With r2SCAN+rVV10, we obtain for the reaction [C6H5O3P]H* + MoCl5 → [C6H5O3P]MoCl4* + HCl at a full inhibitor layer of phenylphosphonic acid (bound by PhPO3H2 + OH* → PC6H6O3* + H2O; 3.4 per nm²), less one molecule per cell, on amorphous SiO2 with 4.1 OH per nm² (1.45 nm² cell) (remark: not checked against measurements; from a constrained structure, not a true saddle; one patch of a glass that a learned potential made; the products lie above the transition state; the slab has a lower form) a ΔE_TS (vs. separated reactants) of -0.38 eV.
Calculations on an O atom (bonded to 1 In, 1 Ga and 1 Zn at 1.80 to 2.18 Å) in a-InGaZnO4 obtained at a quenching rate of 270 K ps⁻¹ (defect-free, melt-quenched sample 2) with r²SCAN (remark: such values missed their lab check; a learned potential made the glass) yield a ¹⁷O C_Q of 4.76 MHz and an electric field gradient asymmetry parameter of 0.72.